IrNi5CuPd (space group Immm) / DFT (PBEsol) / calculated band gap: 0.0 eV
ordered K0.5Na0.5TaO3 (space group Amm2, No. 38) / DFT (PBEsol) (remark: without LO-TO splitting) / highest zone-center phonon frequency: 875 cm-1